r²SCAN + T-matrix and Boltzmann transport run on monoclinic gallium oxide, H_{O} defect, threefold (two tetrahedral Ga neighbors) O site, charge +1, no free-carrier scattering, 1e20 defects/cm³, averaged over directions (remark: this method missed its lab check on dopants that give free carriers) finished: lattice thermal conductivity at room temperature with defect scattering from the mass difference only = 18.6 W/m-K
rev-vdW-DF2 run on Mo(NtBu)2(NMe2)2 adsorbed on bare RuO2(110), coverage 0.85 per nm², intact (remark: the same calculation in r2SCAN+rVV10 missed its lab check; partly dissociated, with a bond stretched by over 18%; at best metastable, as a reacted form is lower in r2SCAN+rVV10) finished: electronic adsorption energy ΔE_ads, exothermic negative = -2.84 eV
HSE06-D3(BJ)//r²SCAN+rVV10 with a CCSD(T) cluster correction run on Si(100) 2×1 with both atoms of every dimer bearing one H, etch step (*O)2(*SiH)SiH + H2O2(g) → (*O)2SiH(OH) + *SiH(OH) (H2O2 breaking the Si-Si dimer bond; O inserted in two of its back bonds), 1.18 nm² cell (remark: not checked against measurements) finished: binding energy of the reactant on the surface before reaction (negative if bound) = -0.29 eV, reaction energy relative to the separated reactants = -6.14 eV
CCSD(T)//ωB97X-D3(BJ) run on gas-phase electron-impact dissociative ionization e + MoO2ClI → MoO2Cl⁺ + I + 2e (remark: not checked against measurements; some of this molecule's thresholds have a large triples correction) finished: 0 K thermochemical threshold energy = 12.14 eV
r²SCAN-D4//PBE0-D3(BJ) run on gas-phase reaction BiH2(OtBu) → BiH2 + OtBu (remark: not checked against measurements) finished: bond dissociation enthalpy, ΔH_298 = 214.0 kJ/mol
r²SCAN+rVV10 on r²SCAN geometries run on Al atom dissolved interstitially in amorphous HfO2, charge +1, mean over cells (remark: not checked against measurements; a learned potential made the glass; charge or spin leaves the guest in some cells; may be too low, as a lower state was found; a lower path may be missing) finished: E_m (10 Å, from lowest-energy site) = 3.78 eV
rev-vdW-DF2 run on Ta(HN(CH3)2)(N(CH3)2)4N adsorbed on N-terminated ε-TaN(10-11) (remark: some starts fell apart, so it may be short-lived) finished: minimum Ta-Ta bond length between adsorbate and surface = 3.38 Å, minimum adsorbate–surface C–Ta distance = 2.79 Å, minimum adsorbate–surface N–Ta distance = 2.05 Å, max. Ta-N bond length (adsorbate) = 2.62 Å, max. C-N bond length (adsorbate) = 1.48 Å
LAK on r²SCAN geometries run on amorphous Ga-Zn oxide (Ga:Zn = 1:2), O atom (neighbours Zn at 1.92 Å (which has 4 O), Zn at 1.99 Å (3 O), Zn at 1.99 Å (5 O), Zn at 2.04 Å (4 O); 2.59 Å from the defect) at interstitial H (charge -1; as H on metal; nearest metals Zn at 1.7 Å, Zn at 1.7 Å, Zn at 2.6 Å, Ga at 2.6 Å and Zn at 3.4 Å) (remark: such values missed their lab check; a learned potential made the glass; usually not the lowest form at this charge) finished: electric quadrupole coupling constant C_Q of the O-17 nucleus = 2.77 MHz, quadrupole asymmetry parameter η = 0.46
ωB97M-V//ωB97X-D3(BJ) run on gas-phase dissociation ZnEt(tBu)⁻ → ZnEt + tBu⁻ (remark: not checked against measurements; the ion is at best metastable) finished: 0 K dissociation energy = 2.27 eV
r²SCAN run on titanium silicon carbide (P6_3/mmc), vacancy-mediated W diffusion, on Si's site, paired with a vacancy of Si (remark: not checked against measurements) finished: solute–vacancy binding enthalpy at 0 K (positive when the pair is bound) = -0.05 eV
harmonic transition-state theory on rev-vdW-DF2 run on the reaction CH3C(O)2CHC(C)O* + O* → CH3C(O)2CC(C)O* + OH* on Mo(110) (remark: this method missed its lab check on barriers) finished: log10 of the site-normalized forward rate constant in s⁻¹ at unit coverages, 200 °C = -7.7, log10 of the site-normalized forward rate constant in s⁻¹ at unit coverages, 300 °C = -4.0, log10 of the site-normalized forward rate constant in s⁻¹ at unit coverages, 400 °C = -1.4, 300 °C reverse rate constant per site at unit coverages, log10(k/s⁻¹) = 7.4
r²SCAN ΔSCF on r²SCAN+rVV10 geometries run on clean m-ZrO2(-111), N atom (bonded to 2 C and Hf, and to Zr of the surface; one of 2 alike) of intact adsorbed Hf(NEtMe)4, coverage 0.75 per nm² (remark: its lab check passed, but had no case like this) finished: N 1s BE (vs. E_vac of the adsorbate-free surface, one-point calibration to experiment) = 402.51 eV
transition-state theory on RPBE//r²SCAN+rVV10 run on H/Al0.25Ga0.75N(0001), with the reaction site excluded from the H coverage, reaction NH3(g) + CH3* → NH2* + CH4(g) (exchange with a surface group; the molecule's H atom bonds to the surface group's C atom, and the rest of the molecule stays on the surface) at a surface Ga atom, H on three top atoms in four, a neighbouring Ga bears H, 1.04 nm² cell (remark: not checked against measurements; one random arrangement of the alloy) finished: common logarithm of the barrier-crossing frequency per free site, in s⁻¹, from the gas at 1 Torr and 700 °C = 0.3, common logarithm of the barrier-crossing frequency per free site, in s⁻¹, from the gas at 1 Torr and 900 °C = 0.6, common logarithm of the barrier-crossing frequency per free site, in s⁻¹, from the gas at 1 Torr and 1100 °C = 0.9, log10(k/s⁻¹) from the adsorbed state at 700 °C = 5.7, log10(k/s⁻¹) from the adsorbed state at 900 °C = 7.0, log10(k/s⁻¹) from the adsorbed state at 1100 °C = 7.9
scalar-relativistic CCSD(T) run on an isolated pair of neutral Y and Pt atoms, lowest electronic state found, head-on collision, by centre-of-mass energy (remark: not checked against measurements; lacks spin-orbit coupling, which matters here) finished: closest-approach distance at 1 eV = 1.761 Å, closest-approach distance at 3 eV = 1.709 Å, closest-approach distance at 10 eV = 1.590 Å, closest-approach distance at 30 eV = 1.415 Å, closest-approach distance at 100 eV = 1.179 Å
r²SCAN on HSE06 geometries run on Si2N2O (Cmc21), B on Si's site next to a vacancy of O, charge 0, spin 1/2, about C1 symmetry, nucleus: O with 2 Si at 1.62 Å, 3.78 Å from the atom with the most spin finished: ¹⁷O quadrupolar coupling constant C_Q = -5.09 MHz, atomic spin population (Voronoi partitioning) = 0.003 electrons
HSE06 run on α-gallium nitride, Ge_{N} defect, net spin 0 μB at charge +5 and 1 μB at charge +4, in a metastable form at charge +5 (remark: it has rearranged away from the named sites; the same atoms are lower as another defect; one charge is never the lowest (negative U); an unsure charge correction; one charge would lose its carrier to a band; such barriers missed their lab check, and real ones can be far lower) finished: classical hole trapping barrier from configuration-coordinate potential energy curves, defect charge +4 before capture = 0.18 eV, Marcus barrier for hole capture in charge state +4 = 0.17 eV
r²SCAN run on amorphous indium gallium oxide (1:1 In:Ga) with one O replaced by Cl, at an O site originally bonded to Ga at 1.98 Å, Ga at 2.04 Å, In at 2.16 Å, In at 2.54 Å (remark: a learned potential made the glass; not checked against measurements; one site in one model; in a larger cell the conduction band may take its electrons) finished: E_CBM - E(+/-) = -1.29 eV
PBEsol on HSE06 geometries run on monoclinic hafnium oxide, Cu_{i} defect, charge +2, spin 1/2, about Ci symmetry, nucleus: Hf with 7 O at 2.02 to 2.29 Å, 3.29 Å from the atom with the most spin, mean of 2 alike finished: atomic spin population (Voronoi partitioning) = 0.001 electrons
LAK on r²SCAN geometries run on a-InGaZnO4 cooled at a rate of 3 × 10¹² K/s, O atom (bonded to 1 In and 2 Ga; 3.58 Å from the defect) at an O vacancy (charge 0; the missing O was bonded to 1 In and 2 Ga; nearest metals Ga at 1.7 Å, In at 1.9 Å, Ga at 2.4 Å, In at 3.3 Å and Ga at 3.4 Å) (remark: such values missed their lab check; a learned potential made the glass) finished: electric quadrupole coupling constant C_Q of the O-17 nucleus = 4.08 MHz
RPBE on rescaled r²SCAN geometries run on CuAl2 (I4/mcm), free-standing 1.87 nm thick (101) film, 30 atomic layers, both faces Al-terminated and cut 0.34 Å above the next Cu layer, 300 K, current along [010] (remark: not checked against measurements) finished: Sharvin conductance per width G_Sh/W at a Fermi-level offset of -0.2 eV = 14.7 G₀/nm, Sharvin conductance per width G_Sh/W at a Fermi-level offset of -0.1 eV = 15.4 G₀/nm, Sharvin conductance per width G_Sh/W at a Fermi-level offset of +0.1 eV = 13.9 G₀/nm, Sharvin conductance per width G_Sh/W at a Fermi-level offset of +0.2 eV = 15.1 G₀/nm
ωB97X-D3(BJ) run on gaseous SnH2I, name: dihydridoiodotin finished: ω_harm (mode 1 of 6, numbered by increasing wavenumber) = 224 1/cm, ω_harm (mode 2 of 6, numbered by increasing wavenumber) = 461 1/cm, ω_harm (mode 3 of 6, numbered by increasing wavenumber) = 547 1/cm, ω_harm (mode 4 of 6, numbered by increasing wavenumber) = 701 1/cm, ω_harm (mode 5 of 6, numbered by increasing wavenumber) = 1887 1/cm, ω_harm (mode 6 of 6, numbered by increasing wavenumber) = 1919 1/cm
r²SCAN-D4//ωB97X-D3(BJ) run on the gas-phase oxidative addition Rh(C2H4)Cp + SiH2Cl2 → Rh(SiH2Cl)(C2H4)CpCl (remark: the same calculation in ωB97M-V missed its lab check on transition metals' reaction enthalpies) finished: enthalpy of reaction at 298 K = -139.4 kJ/mol
scalar-relativistic r²SCAN run on isolated neutral Br–Nb diatomic system, lowest electronic state found, classical scattering by the repulsive part of the potential, by centre-of-mass energy (remark: not checked against measurements) finished: σ_m at 100 eV = 4.78 Å², σ_m at 300 eV = 2.96 Å², σ_m at 1000 eV = 1.55 Å², σ_m at 3000 eV = 0.822 Å²
optB88-vdW//r²SCAN+rVV10 run on clean W(110), inhibitor layer of trimethoxy(phenyl)silane (bound by SiPh(OMe)3 → SiC9H13O3* + ½ H2), 1.48 nm² cell (remark: r2SCAN+rVV10 missed its lab check on layers' densities and losses; a molecule has in effect broken) finished: reaction energy per additional molecule on increasing the coverage from 0.7 to 1.3 nm⁻² = -2.17 eV, reaction energy per additional molecule on increasing the coverage from 1.3 to 2 nm⁻² = -1.06 eV
dielectric-dependent range-separated hybrid r²SCAN run on V_S in free-standing phosphorene-like (puckered) monolayer GeS (remark: the defect holds the carrier little better than the perfect sheet does; an unsure charge correction; such values missed their lab check) finished: E(2+/+) - E_VBM = 0.01 eV, E_CBM - E(2+/+) = 3.45 eV, position of the +2/+1 defect transition level relative to E_vac = -6.13 eV
ωB97X-D3(BJ) run on reactant complex of the gas-phase protolysis Ir(C2H4)2Cp + HI → Ir(C2H4)2I + CpH, singlet finished: length of the Ir–C bond that is cleaved in the reaction = 2.21 Å, Mayer bond order for the iridium–carbon bond that undergoes cleavage in the reaction = 1.98, length of the H–I bond that is cleaved in the reaction = 1.64 Å, Mayer bond order for the hydrogen–iodine bond that undergoes cleavage in the reaction = 0.86, iridium–iodine distance for the bond that the reaction forms = 4.11 Å, Ir–I Mayer BO (bond made in the reaction) = 0.03
LAK on r²SCAN geometries run on ZnO:Ga (P6₃mc) with [Ga] = 8.8×10²⁰ cm⁻³ (2.08% of Zn sites), periodic array of neutral dopants, at the undoped r2SCAN lattice, no spin-orbit coupling (remark: not checked against measurements) finished: number of free electrons donated by each dopant atom = 1
r²SCAN with HSE06 band edges run on cubic yttrium oxide, N_{O} defect (remark: such peaks were too low in GaN; this method missed its lab check on levels) finished: luminescence band maximum for radiative capture of an electron by the defect with charge 0 = 2.26 eV
r²SCAN+rVV10 run on N/Al(111) with 7.3 N atoms nm⁻² adsorbed on the originally clean surface, 0.83 nm² cell (remark: a rebuilt layer, which a real surface needn't reach) finished: broken back-bond count per simulation cell = 9
transition-state theory on ωB97M-V//r²SCAN+rVV10 run on a-SiO2 with an OH site density of 4.1 sites/nm², reaction O-H* + Ru(chd)(CO)3 → O-Ru(CO)3(chd·H)* (Ru(chd)(CO)3 = tricarbonyl(1,3-cyclohexadiene)ruthenium) at a full inhibitor layer of acetic acid (bound by AcOH + OH* → C2H3O2* + H2O; 3.4 per nm²), less one molecule per cell,, 1.45 nm² cell, gas at 10 Pa (remark: not checked against measurements; an unconfirmed saddle; one patch of a glass that a learned potential made; the product can fall back, so it assumes a further step that takes 1 s; the slab has a lower form; with estimated vibrations) finished: log10(net TOF / s⁻¹) at 150 °C, without competing reactions = -16.0, log10(net TOF / s⁻¹) at 250 °C, without competing reactions = -15.9, log10(net TOF / s⁻¹) at 350 °C, without competing reactions = -15.8
binary-encounter-Bethe (BEB) theory on Hartree-Fock orbitals with an ωB97M-V threshold run on gaseous SiCl(NH2)3, name: triaminochlorosilane (remark: not checked against measurements) finished: total electron-impact ionization cross section Q_ion(70 eV) = 13.3 Å², total electron-impact ionization cross section Q_ion(100 eV) = 13.0 Å², total electron-impact ionization cross section Q_ion(200 eV) = 10.4 Å², total electron-impact ionization cross section Q_ion(500 eV) = 6.08 Å², total electron-impact ionization cross section Q_ion(1000 eV) = 3.68 Å²
ωB97M-V//PBE0-D3(BJ) run on gas-phase reaction ZrH(OMe)3 → Zr(OMe)3 + H (remark: not checked against measurements) finished: bond dissociation enthalpy, ΔH_298 = 314.8 kJ/mol, reaction Gibbs energy, Δ_rG, at T = 298 K and p = 1 bar = 277 kJ/mol, reaction Gibbs energy, Δ_rG, at T = 500 K and p = 1 bar = 251 kJ/mol, reaction Gibbs energy, Δ_rG, at T = 700 K and p = 1 bar = 224 kJ/mol